Calculations on RuCp2 adsorbed on bare Ir(111) (coverage 0.98 per nm², intact) with rev-vdW-DF2 (remark: partly dissociated, with a bond stretched by over 18%; at best metastable, as a reacted form is lower in r2SCAN+rVV10) yield a shortest bond from adsorbate Ru to surface Ir of 2.62 Å.